amorphous indium-gallium oxide (3:1 In:Ga), Ga atom (bonded to 5 O; 2.66 Å from the defect) at an O vacancy holding two H (charge +2; as one H on metal and a hydroxyl; the missing O was bonded to 1 In and 2 Ga; nearest metals In at 1.8 Å, Ga at 1.8 Å, Ga at 2.7 Å, Ga at 2.9 Å and Ga at 3.5 Å)
functional: DFT-r2SCAN
remark: not checked against measurements; a learned potential made the glass; without the cell's charged background, about 0.2 eV higher per unit of positive charge; with the core hole its sign may differ
Ga 1s binding energy shift without final-state effects, relative to the Ga average in the defect-free film: 0.21 eV
initial-state Ga 1s core-level binding energy shift relative to the same atom in the defect-free structure: 0.23 eV

amorphous gallium-zinc oxide (1:5 Ga:Zn), Ga atom (bonded to 4 O; 3.65 Å from the defect) at an O vacancy holding one H (charge +1; as H on metal; the missing O was bonded to 1 Ga and 3 Zn; nearest metals Zn at 1.5 Å, Zn at 2.1 Å, Zn at 2.1 Å, Ga at 2.4 Å and Zn at 3.4 Å)
functional: DFT-r2SCAN
remark: not checked against measurements; a learned potential made the glass; without the cell's charged background, about 0.2 eV higher per unit of positive charge; with the core hole its sign may differ
Ga 1s binding energy shift without final-state effects, relative to the Ga average in the defect-free film: -0.45 eV
initial-state Ga 1s core-level binding energy shift relative to the same atom in the defect-free structure: 0.08 eV

a-InGaZnO4 at a low density of 4.75 g/cm³, Ga atom (bonded to 4 O; 2.87 Å from the defect) at interstitial H (charge +1; as a hydroxyl; nearest metals Ga at 2.6 Å, In at 2.8 Å, Ga at 2.9 Å, Zn at 3.0 Å and Zn at 3.4 Å)
functional: DFT-r2SCAN
remark: not checked against measurements; a learned potential made the glass; without the cell's charged background, about 0.2 eV higher per unit of positive charge; with the core hole its sign may differ
Ga 1s binding energy shift without final-state effects, relative to the Ga average in the defect-free film: 0.19 eV
initial-state Ga 1s core-level binding energy shift relative to the same atom in the defect-free structure: 0.09 eV

amorphous In-Ga-Zn oxide (In:Ga:Zn = 1:3:2), Ga atom (neighbours O at 1.90, 1.95, 1.98 and 2.03 Å; H at 1.69 Å; nearest metal Zn at 2.82 Å; 1.69 Å from the defect) at an O vacancy holding one H (charge -1; as H on metal; the missing O was bonded to 1 Ga and 3 Zn; nearest metals Ga at 1.6 Å, Zn at 1.6 Å, Ga at 2.0 Å, Ga at 3.2 Å and Ga at 3.3 Å)
functional: DFT-r2SCAN
remark: not checked against measurements; a learned potential made the glass; it may ionize in a larger cell; metals trap two of the electrons, and in HSE06 such forms are almost never as stable as charge +1; without the cell's charged background, about 0.2 eV higher per unit of positive charge; with the core hole its sign may differ
Ga 1s binding energy shift without final-state effects, relative to the Ga average in the defect-free film: 0.26 eV
initial-state Ga 1s core-level binding energy shift relative to the same atom in the defect-free structure: 0.05 eV

amorphous Ga-Zn oxide (Ga:Zn = 1:2), Ga atom (bonded to 4 O; 3.02 Å from the defect) at interstitial H (charge -1; as a hydroxyl; nearest metals Zn at 2.5 Å, Zn at 2.7 Å, Zn at 2.8 Å, Ga at 2.9 Å and Ga at 3.0 Å)
functional: DFT-r2SCAN
remark: not checked against measurements; a learned potential made the glass; it may ionize in a larger cell; metals trap two of the electrons, and in HSE06 such forms are almost never as stable as charge +1; without the cell's charged background, about 0.2 eV higher per unit of positive charge; with the core hole its sign may differ
Ga 1s binding energy shift without final-state effects, relative to the Ga average in the defect-free film: -0.39 eV
initial-state Ga 1s core-level binding energy shift relative to the same atom in the defect-free structure: 0.07 eV

amorphous Ga2O3, Ga atom (bonded to 4 O; to 5 O without the defect; 2.66 Å from the defect) at interstitial H (charge +1; as a hydroxyl; nearest metals Ga at 2.4 Å, Ga at 2.4 Å, Ga at 2.7 Å, Ga at 2.7 Å and Ga at 2.7 Å)
functional: DFT-r2SCAN
remark: not checked against measurements; a learned potential made the glass; without the cell's charged background, about 0.2 eV higher per unit of positive charge; with the core hole its sign may differ
Ga 1s binding energy shift without final-state effects, relative to the Ga average in the defect-free film: -0.12 eV
initial-state Ga 1s core-level binding energy shift relative to the same atom in the defect-free structure: 0.35 eV

non-crystalline In–Ga–Zn oxide with [In]:[Ga]:[Zn] = 4:2:3, Ga atom (bonded to 4 O; 3.58 Å from the defect) at interstitial H (charge +1; as a hydroxyl; nearest metals Zn at 2.5 Å, Zn at 2.7 Å, Zn at 2.8 Å, In at 2.9 Å and Ga at 3.6 Å)
functional: DFT-r2SCAN
remark: not checked against measurements; a learned potential made the glass; without the cell's charged background, about 0.2 eV higher per unit of positive charge; with the core hole its sign may differ
Ga 1s binding energy shift without final-state effects, relative to the Ga average in the defect-free film: 0.07 eV
initial-state Ga 1s core-level binding energy shift relative to the same atom in the defect-free structure: 0.13 eV

amorphous gallium-zinc oxide (2:1 Ga:Zn), Ga atom (bonded to 4 O; 2.51 Å from the defect) at an O vacancy holding one H (charge +1; as H on metal; the missing O was bonded to 2 Ga and 1 Zn; nearest metals Ga at 1.8 Å, Zn at 2.0 Å, Ga at 2.5 Å, Zn at 3.1 Å and Ga at 3.3 Å)
functional: DFT-r2SCAN
remark: not checked against measurements; a learned potential made the glass; without the cell's charged background, about 0.2 eV higher per unit of positive charge; with the core hole its sign may differ
Ga 1s binding energy shift without final-state effects, relative to the Ga average in the defect-free film: 0.47 eV
initial-state Ga 1s core-level binding energy shift relative to the same atom in the defect-free structure: 0.56 eV

non-crystalline In–Ga–Zn oxide with [In]:[Ga]:[Zn] = 4:1:1, Ga atom (bonded to 4 O; 3.94 Å from the defect) at an O vacancy holding one H (charge +1; as H on metal; the missing O was bonded to 1 In and 2 Ga; nearest metals Ga at 1.8 Å, In at 2.3 Å, Ga at 2.7 Å, In at 3.6 Å and In at 3.6 Å)
functional: DFT-r2SCAN
remark: not checked against measurements; a learned potential made the glass; without the cell's charged background, about 0.2 eV higher per unit of positive charge; with the core hole its sign may differ
Ga 1s binding energy shift without final-state effects, relative to the Ga average in the defect-free film: 0.03 eV
initial-state Ga 1s core-level binding energy shift relative to the same atom in the defect-free structure: -0.04 eV

amorphous In-Ga-Zn oxide (In:Ga:Zn = 2:1:3), Ga atom (bonded to 4 O; 3.63 Å from the defect) at interstitial H (charge -1; as H on metal; nearest metals Zn at 1.6 Å, Zn at 1.9 Å, Zn at 2.8 Å, Zn at 3.0 Å and In at 3.1 Å)
functional: DFT-r2SCAN
remark: not checked against measurements; a learned potential made the glass; the structure isn't a minimum in HSE06; usually not the lowest form at this charge; without the cell's charged background, about 0.2 eV higher per unit of positive charge; with the core hole its sign may differ
Ga 1s binding energy shift without final-state effects, relative to the Ga average in the defect-free film: 0.21 eV
initial-state Ga 1s core-level binding energy shift relative to the same atom in the defect-free structure: 0.09 eV

amorphous indium-gallium oxide (1:5 In:Ga), Ga atom (bonded to 5 O; 3.08 Å from the defect) at interstitial H (charge -1; as a hydroxyl; nearest metals Ga at 2.6 Å, Ga at 2.6 Å, In at 2.8 Å, Ga at 3.1 Å and Ga at 3.1 Å)
functional: DFT-r2SCAN
remark: not checked against measurements; a learned potential made the glass; metals trap two of the electrons, and in HSE06 such forms are almost never as stable as charge +1; without the cell's charged background, about 0.2 eV higher per unit of positive charge; with the core hole its sign may differ
Ga 1s binding energy shift without final-state effects, relative to the Ga average in the defect-free film: -0.20 eV
initial-state Ga 1s core-level binding energy shift relative to the same atom in the defect-free structure: 0.16 eV

amorphous Ga-Zn oxide (Ga:Zn = 1:1), Ga atom (bonded to 4 O; 2.42 Å from the defect) at interstitial H (charge -1; as a hydroxyl; nearest metals Ga at 2.2 Å, Ga at 2.4 Å, Zn at 2.4 Å, Zn at 2.6 Å and Zn at 2.7 Å)
functional: DFT-r2SCAN
remark: not checked against measurements; a learned potential made the glass; metals trap two of the electrons, and in HSE06 such forms are almost never as stable as charge +1; includes a lasting rearrangement of the glass; without the cell's charged background, about 0.2 eV higher per unit of positive charge; with the core hole its sign may differ
Ga 1s binding energy shift without final-state effects, relative to the Ga average in the defect-free film: -0.03 eV
initial-state Ga 1s core-level binding energy shift relative to the same atom in the defect-free structure: -0.16 eV

amorphous In-Ga oxide (In:Ga = 1:1), Ga atom (bonded to 4 O and 1 H; to 4 O without the defect; 2.05 Å from the defect) at interstitial H (charge -1; as H on metal; nearest metals In at 1.8 Å, Ga at 2.1 Å, In at 2.3 Å, Ga at 3.3 Å and In at 3.4 Å)
functional: DFT-r2SCAN
remark: not checked against measurements; a learned potential made the glass; usually not the lowest form at this charge; without the cell's charged background, about 0.2 eV higher per unit of positive charge; with the core hole its sign may differ
Ga 1s binding energy shift without final-state effects, relative to the Ga average in the defect-free film: 0.10 eV
initial-state Ga 1s core-level binding energy shift relative to the same atom in the defect-free structure: -0.20 eV

amorphous gallium-zinc oxide (5:1 Ga:Zn), Ga atom (bonded to 3 O and 1 H; to 4 O without the defect; 1.84 Å from the defect) at an O vacancy holding two H (charge +2; as one H on metal and a hydroxyl; the missing O was bonded to 3 Ga; nearest metals Ga at 1.8 Å, Ga at 1.9 Å, Ga at 2.2 Å, Ga at 3.4 Å and Ga at 3.7 Å)
functional: DFT-r2SCAN
remark: not checked against measurements; a learned potential made the glass; without the cell's charged background, about 0.2 eV higher per unit of positive charge; with the core hole its sign may differ
Ga 1s binding energy shift without final-state effects, relative to the Ga average in the defect-free film: 0.95 eV
initial-state Ga 1s core-level binding energy shift relative to the same atom in the defect-free structure: 0.78 eV

amorphous In-Ga-Zn oxide (In:Ga:Zn = 3:1:1), Ga atom (bonded to 5 O; to 4 O without the defect; 2.75 Å from the defect) at interstitial H (charge -1; as H on metal; nearest metals In at 1.8 Å, Zn at 1.9 Å, Ga at 2.7 Å, In at 2.9 Å and In at 3.3 Å)
functional: DFT-r2SCAN
remark: not checked against measurements; a learned potential made the glass; usually not the lowest form at this charge; without the cell's charged background, about 0.2 eV higher per unit of positive charge; with the core hole its sign may differ
Ga 1s binding energy shift without final-state effects, relative to the Ga average in the defect-free film: 0.50 eV
initial-state Ga 1s core-level binding energy shift relative to the same atom in the defect-free structure: 0.10 eV

non-crystalline In–Ga–Zn oxide with [In]:[Ga]:[Zn] = 1:1:4, Ga atom (bonded to 4 O; 3.99 Å from the defect) at an O vacancy holding one H (charge -1; as H on metal; the missing O was bonded to 1 Ga and 2 Zn; nearest metals Ga at 1.9 Å, Zn at 2.0 Å, Zn at 2.5 Å, Zn at 3.5 Å and Zn at 3.6 Å)
functional: DFT-r2SCAN
remark: not checked against measurements; a learned potential made the glass; metals trap two of the electrons, and in HSE06 such forms are almost never as stable as charge +1; includes a lasting rearrangement of the glass; without the cell's charged background, about 0.2 eV higher per unit of positive charge; with the core hole its sign may differ
Ga 1s binding energy shift without final-state effects, relative to the Ga average in the defect-free film: -0.22 eV
initial-state Ga 1s core-level binding energy shift relative to the same atom in the defect-free structure: 0.12 eV

non-crystalline In–Ga–Zn oxide with [In]:[Ga]:[Zn] = 1:2:1, Ga atom (bonded to 4 O; to 5 O without the defect; 3.21 Å from the defect) at interstitial H (charge +1; as a hydroxyl; nearest metals Zn at 2.4 Å, Ga at 2.4 Å, In at 2.4 Å, Ga at 2.8 Å and In at 2.8 Å)
functional: DFT-r2SCAN
remark: not checked against measurements; a learned potential made the glass; without the cell's charged background, about 0.2 eV higher per unit of positive charge; with the core hole its sign may differ
Ga 1s binding energy shift without final-state effects, relative to the Ga average in the defect-free film: 0.33 eV
initial-state Ga 1s core-level binding energy shift relative to the same atom in the defect-free structure: 0.21 eV

amorphous In-Ga-Zn oxide (In:Ga:Zn = 1:3:6), Ga atom (bonded to 4 O; 3.57 Å from the defect) at an O vacancy holding one H (charge +1; as H on metal; the missing O was bonded to 1 In, 1 Ga and 2 Zn; nearest metals Ga at 1.9 Å, Zn at 2.0 Å, Zn at 2.4 Å, In at 2.8 Å and Zn at 3.6 Å)
functional: DFT-r2SCAN
remark: not checked against measurements; a learned potential made the glass; without the cell's charged background, about 0.2 eV higher per unit of positive charge; with the core hole its sign may differ
Ga 1s binding energy shift without final-state effects, relative to the Ga average in the defect-free film: 0.30 eV
initial-state Ga 1s core-level binding energy shift relative to the same atom in the defect-free structure: 0.02 eV

non-crystalline In–Ga–Zn oxide with [In]:[Ga]:[Zn] = 2:1:1, Ga atom (bonded to 4 O; 2.78 Å from the defect) at an O vacancy holding one H (charge +1; as H on metal; the missing O was bonded to 2 In and 1 Ga; nearest metals In at 2.1 Å, In at 2.1 Å, Ga at 2.8 Å, Zn at 3.7 Å and Ga at 3.9 Å)
functional: DFT-r2SCAN
remark: not checked against measurements; a learned potential made the glass; includes a lasting rearrangement of the glass; without the cell's charged background, about 0.2 eV higher per unit of positive charge; with the core hole its sign may differ
Ga 1s binding energy shift without final-state effects, relative to the Ga average in the defect-free film: -0.27 eV
initial-state Ga 1s core-level binding energy shift relative to the same atom in the defect-free structure: -0.11 eV

non-crystalline In–Ga–Zn oxide with [In]:[Ga]:[Zn] = 2:2:1, Ga atom (bonded to 5 O; 3.93 Å from the defect) at interstitial H (charge -1; as H on metal; nearest metals Zn at 1.6 Å, In at 1.9 Å, In at 3.0 Å, Zn at 3.3 Å and Zn at 3.3 Å)
functional: DFT-r2SCAN
remark: not checked against measurements; a learned potential made the glass; usually not the lowest form at this charge; includes a lasting rearrangement of the glass; without the cell's charged background, about 0.2 eV higher per unit of positive charge; with the core hole its sign may differ
Ga 1s binding energy shift without final-state effects, relative to the Ga average in the defect-free film: 0.16 eV
initial-state Ga 1s core-level binding energy shift relative to the same atom in the defect-free structure: 0.14 eV

amorphous In-Ga-Zn oxide (In:Ga:Zn = 2:1:2), Ga atom (bonded to 4 O; 2.65 Å from the defect) at interstitial H (charge +1; as a hydroxyl; nearest metals Ga at 2.3 Å, Zn at 2.5 Å, In at 2.5 Å, Ga at 2.6 Å and Zn at 2.9 Å)
functional: DFT-r2SCAN
remark: not checked against measurements; a learned potential made the glass; without the cell's charged background, about 0.2 eV higher per unit of positive charge; with the core hole its sign may differ
Ga 1s binding energy shift without final-state effects, relative to the Ga average in the defect-free film: 0.39 eV
initial-state Ga 1s core-level binding energy shift relative to the same atom in the defect-free structure: 0.05 eV

non-crystalline In–Ga–Zn oxide with [In]:[Ga]:[Zn] = 1:1:2, Ga atom (bonded to 4 O; 2.59 Å from the defect) at an O vacancy holding two H (charge +2; as one H on metal and a hydroxyl; the missing O was bonded to 1 In, 1 Ga and 2 Zn; nearest metals In at 2.0 Å, Zn at 2.2 Å, Zn at 2.4 Å, Ga at 2.6 Å and Zn at 3.5 Å)
functional: DFT-r2SCAN
remark: not checked against measurements; a learned potential made the glass; includes a lasting rearrangement of the glass; without the cell's charged background, about 0.2 eV higher per unit of positive charge; with the core hole its sign may differ
Ga 1s binding energy shift without final-state effects, relative to the Ga average in the defect-free film: 0.17 eV
initial-state Ga 1s core-level binding energy shift relative to the same atom in the defect-free structure: -0.20 eV

non-crystalline In–Ga–Zn oxide with [In]:[Ga]:[Zn] = 3:1:2, Ga atom (bonded to 5 O; 3.95 Å from the defect) at an O vacancy holding one H (charge -1; as H on metal; the missing O was bonded to 2 In, 1 Ga and 1 Zn; nearest metals Zn at 1.9 Å, Ga at 2.0 Å, In at 2.1 Å, In at 2.4 Å and Ga at 3.4 Å)
functional: DFT-r2SCAN
remark: not checked against measurements; a learned potential made the glass; it may ionize in a larger cell; metals trap two of the electrons, and in HSE06 such forms are almost never as stable as charge +1; without the cell's charged background, about 0.2 eV higher per unit of positive charge; with the core hole its sign may differ
Ga 1s binding energy shift without final-state effects, relative to the Ga average in the defect-free film: 0.41 eV
initial-state Ga 1s core-level binding energy shift relative to the same atom in the defect-free structure: 0.03 eV